Simulation summary

Formula; Space group; Case; Theory; Remark; CBM depth below vacuum [eV]
trigonal BaVRuO₆; P312; (112̄0) face, slab thickness = 10.2 Å; HSE12; not the ground state; 4.20
triclinic CsInBr₃; P1̄; (001) face, slab thickness = 8.7 Å; HSE06; -; 2.49